First-principles data

With HSE06 ΔSCF, we obtain for an O atom (bonded to 1 H at 1.01 Å, 1 Ga at 1.89 Å and 1 In at 2.19 Å; bonded to the added H; 4.7 Å into the amorphous InGaZnO4 from the interface) at Al on Ga's site with added H (charge +1; 6.3 Å into the amorphous InGaZnO4 from the interface) in a stack of amorphous SiO$_{2}$ on an amorphous InGaZnO$_{4}$ substrate (structural model 2) (remark: atoms' shifts narrowly missed their lab check; one small model of the interface; includes a wider rearrangement of the stack) a defect-induced shift in the O 1s binding energy of the same atom of 1.80 eV.
With rev-vdW-DF2, we obtain for AlH3(N(CH3)3) adsorbed on Al-terminated Al3Ti(110) precovered with 3.6 N(CH3)2 per nm² (1.4 nm² cell) (remark: an adsorbed state may be short-lived; it may split as it lands) a Bader charge on the adsorbate (net) of -0.03 e, an adsorbate-induced work function change of 0.48 eV and a highest harmonic vibrational frequency of the adsorbate of 3048 cm⁻¹.
Calculations on Si on Ga's site with added H near the interface of Si3N4 on the polar faces of Al0.25Ga0.75N (3.2 Å into the Al0.25Ga0.75N from interface 1, the metal face, (0001), of Al0.25Ga0.75N against Si3N4) with HSE06 (remark: one site in one model; the passivant doesn't stay bonded at the defect; its depth differs with its charge) yield a total spin moment in charge state +1 of 1 μB and a largest Hirshfeld atomic magnetic moment, on Ga, in charge state +1 of 0.38 μB.
With LAK on r2SCAN geometries, we obtain for an In atom (neighbours O at 2.05, 2.06, 2.17 and 2.24 Å; nearest metal Zn at 3.00 Å; 4.99 Å from the defect) at an O vacancy with one H 3.9 Å away (charge 0; as H on metal; the missing O was bonded to 1 In, 2 Ga and 1 Zn; the metals nearest to the vacant site are In at 2.0 Å, Zn at 2.3 Å, Zn at 2.4 Å, In at 2.6 Å and Zn at 3.5 Å) in a-InGaZnO$_{4}$ at a low density of 5.24 g/cm³ (remark: a learned potential made the glass; it may ionize in a larger cell; this form is never the stable one in HSE06) a s-like net spin within the atom's PAW radius of 0.008 electrons, a p spin population ρ$_{p}$ inside the atom's PAW sphere of 0.002 electrons and an atomic d spin population ρ$_{d}$ within the PAW radius of 0.000 electrons.
With r²SCAN, we obtain for an isolated [110] nanowire with a diameter of 0.87 nm, made of trimolybdenum silicide (Mo$_{3}$Si) [Pm-3n] (28 atoms per repeat, as Mo21Si7) (remark: this method missed its lab check on elements' work functions) a WF of 3.73 eV.
Calculations on Zn-Hf co-doped h-BN-like GaN (8.33% Zn, 8.33% Hf of cation sites), constrained to be planar (clamped to the wurtzite phase's (0001) plane at -2% biaxial strain, one quasi-random Ga40Zn4Hf4N48 cell) with HSE06 on r2SCAN+rVV10 geometries (remark: this method missed its lab check) yield a calculated VBM–CBM gap (counting any defect levels) of 2.80 eV.
With ωB97M-V//r2SCAN+rVV10, we obtain for the reaction O-H* + Ta(NMe2)5 → O-Ta(NMe2)4* + HNMe2 (first ligand exchange) on hydroxylated (001) surface of monoclinic HfO$_{2}$, bearing 7.6 bridging OH groups per square nanometre (1.06 nm² cell) (remark: r2SCAN+rVV10 missed its lab check on barriers; crowded by its periodic images) a surface reaction barrier from the adsorbed reactant, E$_{act}$ of 0.15 eV, an E$_{TS}$ relative to separated reactants of -1.18 eV and a reverse barrier from the adsorbed products of 0.23 eV.
With HSE06 on r2SCAN geometries, we obtain for an O atom (bonded to 3 Ga at 1.84 to 1.95 Å) (the lower in coupling of 2 such) in Ga-Zn-O in the amorphous phase (Ga:Zn at. ratio 2:1) (defect-free, quenched sample 4) (remark: such values missed their lab check; a learned potential made the glass) a ¹⁷O quadrupolar coupling constant C_Q of 5.76 MHz.
With rev-vdW-DF2 on r2SCAN+rVV10 geometries, we obtain for the reaction Al-O + H2 → Al-H + H-O of one molecule with one Al-O bond in glassy LaAlO$_{3}$ (at one 1.76 Å bond picked as typical, with the attacked Al bonded to 4 O, and the leaving O to 2 Al and 1 La at angles of 113° and 125° to the bond) (remark: barely checked against measurements; a learned potential made the glass; other bonds change too; probably about 0.2 eV too low, to judge by coupled cluster on molecules; the search is unsure in glasses with a metal; the attacked bond doesn't fully break) an energy of the activated complex relative to the free gas and the bare glass of 2.25 eV.
With r²SCAN, we obtain for Bi migration by the vacancy mechanism in HfN [Fm-3m] (on Hf's site, paired with a vacancy of Hf) (remark: not checked against measurements; activation energies built on it missed their lab check) a migration barrier in all three dimensions of 4.35 eV and an E$_{saddle}$,max (solute hops) − E$_{min}$ (solute–vacancy pair) of 1.68 eV.
Calculations on an O atom (bonded to 3 In; 3.39 Å from the defect) at an O vacancy with one H 3.2 Å away (charge -1; as H on metal; the missing O was bonded to 2 In, 1 Ga and 1 Zn; the metals nearest to the vacant site are Ga at 1.5 Å, In at 1.9 Å, In at 2.1 Å, Ga at 3.7 Å and In at 3.8 Å) in a-InGaZnO (In:Ga:Zn = 4:1:1) with LAK on r2SCAN geometries (remark: such values missed their lab check; a learned potential made the glass; it may ionize in a larger cell; metals trap two of the electrons, and in HSE06 such forms are almost never as stable as charge +1; includes a lasting rearrangement of the glass) yield a ¹⁷O quadrupolar coupling constant C_Q of 4.93 MHz.
With B3LYP-D4/C-PCM, we obtain for the first transition state in the aqueous cleavage of the Si-O bond of Si(CH2Cl)(CH3)2-OSiH3 (a cluster model of a silylated oxide or low-k film) by water (3 further explicit waters, in pure water, associative path; at this point: Si-O forms) a Si–O distance to the leaving group of 1.781 angstrom, an imaginary frequency magnitude of 62 cm⁻¹, a length of the partially formed Si-O bond of 1.970 angstrom and an angle between the incoming and leaving groups at the reaction center of 79 deg.